First-principles data

Crystal, Symmetry, System, Method, Remark, N(E) within ~0.4 eV of EF [states/eV per atom]
Sr2CaAu3Si6, C2/m, on the lattice of Sr2CaPd3Si6, vdW-DF3-opt2, doubtful: it relaxed to a cell whose proportions differ from the given one's by over 8%, 0.297